[DFT (PBEsol)] ZnHgS₂ in P4̄m2, #115, under uniaxial strain of +1.5% in the [100] direction, other dimensions fixed: E_strain = 1.377 meV/atom, longitudinal stress in uniaxial tension (+) or compression (−) = 1.566 GPa